Simulation summary

compound & symmetry & method & result & measured \\
\hline
tetragonal Lu₂Hf₂O₅Se₂ & No. 139 & GGA-PBEsol & enthalpy of formation -3.00 eV atom⁻¹ & - \\
Li7O2I3 & I4/mmm & r²SCAN & ρ_calc 3.750 g/cm^3; average nearest-neighbor distance 2.204 Å; length of lattice vector a 4.107 Å; cell parameter along the c axis 24.22 Å; average first-shell bond length around the I site 3.031 Å & - \\
titanite (CaTiSiO₅) & No. 15 & MACE-MPA-0 (machine-learned potential) & enthalpy of formation -3.21 eV atom⁻¹ & CaTiSiO5 (sphene): formation enthalpy -2596.6 kJ/mol, or -3.364 eV/atom (298.15 K) \\
rhombohedral NaRhSSe & No. 160 & PET-MAD-S 1.6 (machine-learned potential) & Hill shear modulus 24.83 GPa; Young's modulus (Voigt–Reuss–Hill average) 66.05 GPa; elastic stiffness c11 132.0 GPa; elastic stiffness c12 51.65 GPa; elastic stiffness c13 35.73 GPa; elastic stiffness c33 88.80 GPa & - \\